Calculated properties

We ran r²SCAN on La3RhGe2 [Pnma] and found that its states at the Fermi level is 0.16 per eV per atom.

We ran r²SCAN on GaMgSn [P-1] and found that its reflectance (450 nm) is 67 %, its reflectance (550 nm) is 74 %, its reflectance (633 nm) is 75 % and its reflectance (650 nm) is 75 %.